1. α-cristobalite SiO$_2$(101) surface with 4.9 single silanol groups per nm², band of the torsion of OH bonded to Si (mixed with the bend of OH bonded to Hf; the lower in wavenumber of 2 such; one mode per cell) at the reacting site after the step Hf-O-H* + GaMe3 → Hf-O-GaMe2* + CH4 (earlier: HfCl4 binds at O-H and loses Cl as HCl, then H2O replaces the grafted group's Cl with OH, releasing HCl (three times)), simulation cell of 1.6 nm²: GGA-PBEsol (remark: not checked against measurements; the product may have lower forms; rough, from few k-points) total in-plane IR intensity per cell (both components added) 160 km/mol
2. hydrogen-terminated silicon (111) with one hydrogen atom on every surface atom, band of the antisymmetric Hf-N stretch of N bonded to two C and Hf (mixed with the rock of CH3 bonded to C; one mode per cell) at the reacting site after the step Si-H* + Hf(NEtMe)4 → Si-Hf(NEtMe)3* + HNEtMe, simulation cell of 1.2 nm²: rev-vdW-DF2 (remark: not checked against measurements; the product may have lower forms) integrated IR absorption intensity per cell, polarised along the surface normal 0.0 km/mol
3. clean Ru(0001) surface, band of the C-H stretch of CH3 bonded to N (the highest in wavenumber of 3 such; 2 modes per cell) at the reacting site after the step SiMe3* → SiMe2* + Me* (earlier: SiMe3(NMe2) dissociates at its bond to NMe2), simulation cell of 1.0 nm²: r2SCAN+rVV10 (remark: not checked against measurements; the product may have lower forms) integrated IR absorption intensity per cell, polarised along the surface normal 44 km/mol